First-principles data

With HSE, we obtain for BaRaZrSnO6 in F-43m, No. 216 a density of 7.636 g/cm3, an average nearest-neighbor distance ⟨dNN⟩ of 2.255 Å, a cell length a of 8.350 Å, an average bond length from Ra to its 12 closest atoms of 2.952 Å and an average bond length from Ba to its 12 closest atoms of 2.952 Å.

Calculations on Cs2Rb2BeAsP in R3m, No. 160 with r²SCAN yield a density of 3.277 g/cm3, an average nearest-neighbor distance ⟨dNN⟩ of 2.931 Å, a cell length a of 5.945 Å, a c-axis length of 27.40 Å, an average distance between each P atom and its closest neighbour of 1.982 Å and an average distance between each As atom and its closest neighbour of 2.081 Å.

Calculations on Ba3MgO in Pm-3m, No. 221 (biaxial ε∥ = +1%, (001) plane) with r²SCAN yield a density of 4.264 g/cm3, an average nearest-neighbor distance ⟨dNN⟩ of 3.023 Å, a shortest Ba–neighbor distance in the first coordination shell of 2.759 Å, a maximum distance from Ba to its first-shell neighbors of 2.825 Å and an εzz (z normal to the (001) plane) of -1.355 %.

With r²SCAN, we obtain for MgCd2Zn3Se6 in Pmm2 a density of 5.038 g/cm3, an average nearest-neighbor distance ⟨dNN⟩ of 2.514 Å, a cell length a of 4.130 Å, a b-axis length of 4.133 Å, a c-axis length of 17.75 Å and an avg. NN distance at the Se site (4 neighbors) of 2.543 Å.